Simulation summary

Within r2SCAN on HSE06 geometries, a Si atom occupying an Al lattice site paired with a Zr atom occupying an Al lattice site (SiAl–ZrAl) in 2H-aluminum nitride (charge +1, spin 1/2, about C1 symmetry, nucleus: Al with 4 N at 1.86 to 1.95 Å, 3.27 Å from the atom with the most spin) (remark: the sign means little, as η is near 1) is found to have an e²qQ/h of ²⁷Al of 4.18 MHz.